DFT results

Formula, Theory, Distance to the nearest Cu atom (at its lowest site) [Å], Height above the clean surface's outermost atom (at its lowest site) [Å], Bader charge (at its lowest site) [e], Magnitude of its Hirshfeld spin moment (at its lowest site) [μB]
Bi/Cu(100) (single adatom), r²SCAN+rVV10, 2.63, 1.93, 0.07, 0.00